Compound	Symmetry	System	Theory	Remark	Nearest Ar–Al separation [Å]	Nearest Ar–Ir separation [Å]	Ar offset from the nearest ideal Ir position [Å]	Jump length of Ar [Å]
AlIr	Pm-3m	interstitial Ar (Ar_{i}) diffusion, at the highest-energy saddle point for 3D diffusion, Ar coordinated by 4 Al and 2 Ir	r2SCAN	the real crystal is probably full of vacancies, unlike this ideal one	2.14	2.17	1.57	1.05